First-principles data

When the gas-phase dissociative ionization e⁻ + Hacnac → acnac + H⁺ + 2 e⁻ (parent molecule: 4-methylamino-3-penten-2-one, acnac: the neutral radical of the 4-methylamino-3-penten-2-onato ligand) is calculated with CCSD(T)//ωB97X-D3(BJ), the thermochemical threshold energy at 0 K is 17.64 eV.